Simulation summary

freestanding Hf₀.₅Zr₀.₅O₂ membrane with (100) faces and 6 cation layers, derived from the monoclinic P21/c polymorph, Hf and Zr ordered on alternate planes, bare slab biaxially strained by -3%
functional: HSE06 on r2SCAN+rVV10 geometries
remark: this method missed its lab check; the k-mesh can miss a band edge
ionisation energy (from the bulk band edge, mean of both faces): 8.48 eV

slab model of the tetragonal HfO₂ (001) surface (P42/nmc, free-standing, 12 cation layers), 3.6 x 3.6 x 5.2 Å reference cell for hkl, uncovered surfaces
functional: one-shot HSE06 on r2SCAN+rVV10 orbitals and geometries
remark: this method missed its lab check; the k-mesh can miss a band edge
ionisation energy (from the bulk band edge, mean of both faces): 9.11 eV

a free-standing (100) film of 6 cation layers cut from antipolar orthorhombic (Pbca) ZrO2, indexed on a 10.1 × 5.3 × 5.1 Å cell, at -1.5% biaxial strain, bare
functional: r2SCAN+rVV10
remark: not checked against measurements; the k-mesh can miss a band edge
ionisation energy (mean of both faces): 7.37 eV
electron affinity (mean of both faces): 3.20 eV
calculated band gap (counting any surface states): 4.2 eV